* UPd5Al2 (I4/mmm, No. 139): HSE06 hybrid DFT density of states within about 0.4 eV of the Fermi energy 0.207 states/eV per atom, spin polarization near the Fermi level 11.80 %, largest local spin magnetic moment μ_spin 1.933 μB
* Mg2ZrPb (P4/mmm, No. 123): rev-vdW-DF2 density of states within about 0.4 eV of the Fermi energy 0.499 states/eV per atom